[r2SCAN+rVV10] (2×2)-O_fcc/Ir(111) at θ_O = 0.25, Cl atom (bonded to S; one of 2 alike) of intact adsorbed SOCl2, at a coverage of 0.98/nm² (remark: at best metastable, as a reacted form is lower): chlorine–sulfur bond length = 2.10 angstrom, height along the surface normal, measured from the adsorbate-free slab's topmost heavy atom = 2.0 angstrom